Calculations on disilicon dinitride oxide (Si2N2O) in Cmc21, no. 36 (sinoite structure, axes c < b < a, in tension along [001], other stresses relaxed) with RPBE (remark: the same calculation in r2SCAN missed its lab check) yield an ideal tensile strength (ITS, first local maximum in true stress) of 41.8 GPa.